Calculated properties

When CaBi2NbO6 [R3] is calculated with SevenNet-l3i5 (machine-learned potential), the lowest optical phonon at the zone centre (negative if imaginary) is 67.37 cm⁻¹.
We ran MACE-MPA-0 (machine-learned potential) on MnRhZn6 [Fm-3m] and found that its lowest optical phonon at the zone centre (negative if imaginary) is 90.54 cm⁻¹.
When MnCu14Sn [P4/mmm] is calculated with DFT (PBEsol), the lowest optical phonon at the zone centre (negative if imaginary) is 75.92 cm⁻¹.
When Rb2KAu3Sb2 [R-3m] is calculated with MACE-MPA-0 (machine-learned potential), the lowest optical phonon at the zone centre (negative if imaginary) is 18.19 cm⁻¹.
We ran DFT (PBEsol) on MgYRh2Ga2 [P-3m1] and found that its lowest optical phonon at the zone centre (negative if imaginary) is 103.9 cm⁻¹.
We ran WC on Cs2CuAuCl6 [I4/mmm] and found that its lowest optical phonon at the zone centre (negative if imaginary) is 52.45 cm⁻¹.
When TaAg5 [C2/m] is calculated with EAM (force field), the lowest optical phonon at the zone centre (negative if imaginary) is 28.11 cm⁻¹.
We ran MACE-MPA-0 (machine-learned potential) on RhNi3Pd2 [P4/mmm] and found that its lowest optical phonon at the zone centre (negative if imaginary) is 87.78 cm⁻¹.
When MgLi2SnS4 [I-42m] is calculated with PET-OMAD-S (machine-learned potential), the lowest optical phonon at the zone centre (negative if imaginary) is 105.4 cm⁻¹.
When Zr2CuAs2 [P63/mmc] is calculated with PET-OMat-S (machine-learned potential), the lowest optical phonon at the zone centre (negative if imaginary) is 74.40 cm⁻¹.
We ran DFT (r2SCAN) on CoNi2Ga [P4/mmm] (-2% isotropic strain within the (001) plane) and found that its lowest optical phonon at the zone centre (negative if imaginary) is 166.9 cm⁻¹.
We ran DFT (PBEsol) on ordered Cd0.8Hg0.2S0.8Te0.2 [Imm2] and found that its lowest optical phonon at the zone centre (negative if imaginary) is 28.30 cm⁻¹.
We ran MACE-MPA-0 (machine-learned potential) on BaBi2O4 [Fd-3m] and found that its lowest optical phonon at the zone centre (negative if imaginary) is -184.5 cm⁻¹.
We ran PET-MAD-S 1.6 (machine-learned potential) on TaNb2VN4 [Pmm2] (P = 9 GPa) and found that its lowest optical phonon at the zone centre (negative if imaginary) is 178.8 cm⁻¹.
When Ba2PtPdPb4 [Amm2] is calculated with MACE-MPA-0 (machine-learned potential), the lowest optical phonon at the zone centre (negative if imaginary) is 38.06 cm⁻¹.
When Ti15Al6Bi2As [Fmmm] is calculated with PET-MAD-S 1.6 (machine-learned potential), the lowest optical phonon at the zone centre (negative if imaginary) is 62.77 cm⁻¹.
When Ag2Ni5 [I4/mmm] is calculated with PET-OMat-S (machine-learned potential), the lowest optical phonon at the zone centre (negative if imaginary) is 69.09 cm⁻¹.
When TaCoSi [R-3m] is calculated with hybrid DFT (HSE06), the lowest optical phonon at the zone centre (negative if imaginary) is 156.9 cm⁻¹.
When CClN [Pmmn] (P = 1.5 GPa) is calculated with r²SCAN+D3(BJ), the lowest optical phonon at the zone centre (negative if imaginary) is 84.71 cm⁻¹.
We ran MACE-MPA-0 (machine-learned potential) on La3HgO [Pm-3m] and found that its lowest optical phonon at the zone centre (negative if imaginary) is 41.30 cm⁻¹.
We ran PET-OMat-S+D3(BJ) (machine-learned potential) on C10H4Br2N4S4 [P21/c] (remark: doubtful: it relaxed to a cell whose proportions differ from the given one's by over 8%) and found that its lowest optical phonon at the zone centre (negative if imaginary) is 36.49 cm⁻¹.
We ran SevenNet-0 (machine-learned potential) on MgInAlSe4 [I-4] and found that its lowest optical phonon at the zone centre (negative if imaginary) is 62.77 cm⁻¹.
We ran optPBE-vdW on S [I4/mmm] (P = 1 GPa) and found that its lowest optical phonon at the zone centre (negative if imaginary) is 187.4 cm⁻¹.
We ran PET-MAD-S 1.6 (machine-learned potential) on Na2LaInSe4 [P2/m] and found that its lowest optical phonon at the zone centre (negative if imaginary) is 56.91 cm⁻¹.